Computed values

PET-OMAD-S+D3(BJ) (machine-learned potential) gives cubic BaF<sub>2</sub> (under an applied pressure of 8 GPa) a κ<sub>l</sub>,avg (300 K) of 19.12 W/(m·K) and a mean κ<sub>lat</sub> of the monoisotopic crystal at T = 300 K of 19.28 W/(m·K). In the lab, BaF2 (Fm-3m) at ambient pressure shows a thermal conductivity of 11 W/(m K) (single crystal, 300 K).

PW91 predicts that ordered Hf<sub>0.25</sub>Zr<sub>0.5</sub>Ti<sub>0.25</sub>N (space group P4/mmm, tetragonal) has an electronic density of states near the Fermi level (within about 0.2 eV) of 0.383 states/eV per atom.

PBE gives Nb<sub>2</sub>TaTi (space group P4mm, tetragonal) an average volume per atom of 17.9 Å3/atom.

LDA gives AgMo<sub>3</sub> (space group Pm-3m, cubic) (remark: without LO-TO splitting) a top zone-centre optical mode of 244 cm⁻¹.